Simulation summary

Q: What does HSE give for ZnSnPAs in R3m (remark: without LO-TO splitting)?
A: The top zone-centre optical mode is 337 1/cm.

Task: estimate the HSE result for Cu2InBSe4 in I-4.
Answer: calculated minimum direct band gap 1.770 eV and orientationally averaged effective hole mass (harmonic average) 0.358 m_0